Calculated properties

Sc adatom on free-standing graphene with a divacancy having 4 edge C atoms substituted by N, at the saddle point for penetration through the sheet; r²SCAN+rVV10; deformation energy, E_def, of the 2D sheet: 1.05 eV
non-crystalline InGaZnO4 formed by cooling at 270 kelvin per picosecond, O atom (bonded to 2 In and 1 Zn; 3.78 Å from the defect) at interstitial H (charge +1; as a hydroxyl; nearest metals Ga at 2.3 Å, Zn at 2.5 Å, Zn at 2.6 Å, Ga at 2.6 Å and Zn at 2.8 Å); r²SCAN (remark: such values missed their lab check; a learned potential made the glass; includes a lasting rearrangement of the glass); electric quadrupole coupling constant C_Q of the O-17 nucleus: 3.71 MHz; EFG asymmetry parameter η: 0.29
dissociation step *COOH → *CO + *OH on the (100) facet of CoSi terminated by both Co and Si; harmonic transition-state theory on r²SCAN+rVV10//rev-vdW-DF2 (remark: the same calculation in rev-vdW-DF2 missed its lab check on barriers; the saddle is mainly another motion than the bond's breaking; the slab's lower magnetic state isn't used); base-10 logarithm of the forward reaction rate constant in s⁻¹ at 200 °C: 5.6; base-10 logarithm of the forward reaction rate constant in s⁻¹ at 300 °C: 7.0; base-10 logarithm of the forward reaction rate constant in s⁻¹ at 400 °C: 8.0
amorphous ternary oxide containing indium and zinc in a mole ratio of 1 to 1, O atom (bonded to 4 In; to 3 In without the defect; 3.24 Å from the defect) at interstitial H (charge -1; as H on metal; nearest metals Zn at 1.6 Å, In at 1.9 Å, Zn at 2.4 Å, Zn at 2.7 Å and In at 2.8 Å); LAK on r²SCAN geometries (remark: such values missed their lab check; a learned potential made the glass; usually not the lowest form at this charge); electric quadrupole coupling constant C_Q of the O-17 nucleus: 3.50 MHz
MoF6/β-Si3N4(0001) adsorption system with site densities of 6.0 per nm² for NH2 and 6.0 per nm² for NH, coverage 0.67 per nm², reacted: split into MoNH2F5 (with NH2 from the surface, unbound) and F (on Si), 1 Mo-F bond opened; HSE06-D3//r²SCAN+rVV10 (remark: not checked against measurements; other products may be lower); reactive adsorption energy from the gas (negative if exothermic): -1.57 eV
monoclinic hafnium oxide (P21/c, monoclinic), Hf-site As, charge -2, spin 1/2, about C1 symmetry, nucleus: O with 3 Hf at 2.05 to 2.15 Å, 2.95 Å from the atom with the most spin; DD-PBE0 on HSE06 geometries (remark: this charge is never the stable one); a_iso(¹⁷O): -12.3 MHz; oxygen-17 anisotropic hyperfine constant b, defined by A∥ = a + 2b: -1.86 MHz; ¹⁷O NQCC: 1.01 MHz; local spin population from Voronoi analysis: 0.021 electrons
gallium arsenide, As vacancy defect, net magnetization 0 μB (q = +1), 1 μB (q = 0); HISS (remark: one charge is never the lowest (negative U); such values missed their lab check); vertical PL energy, conduction band electron captured by the defect at q = +1: 0.08 eV; vertical absorption energy for exciting an electron from the defect at charge 0 to the conduction band: 1.00 eV; classical (Franck-Condon) emission energy for radiative hole capture at charge 0: 0.72 eV; vertical photoionisation energy for hole release from charge state +1: 1.64 eV
SiO2 on (001) silicon (model 3), O atom (bonded to 1 Si at 1.53 Å; 0.0 Å from the defect's centre; 5.5 Å into the amorphous SiO2 from the interface) at an O dangling bond (backed by one Si) (charge -1; 5.5 Å into the amorphous SiO2 from the interface) in a stack; r²SCAN ΔSCF on HSE06 geometries (remark: atoms' shifts narrowly missed their lab check; one small model of the interface); defect-induced shift in the O 1s binding energy of the same atom: -5.18 eV